1. Sc3MgSi (I4/mmm): r2SCAN volume 21.5 Å3/atom
2. K15BiO4(PO4)4 (I-4): r2SCAN volume 17.4 Å3/atom
3. Ti2Nb3C (C2/m): r2SCAN volume 15.6 Å3/atom
4. YZn4Ge2 (Pnma): r2SCAN volume 17.9 Å3/atom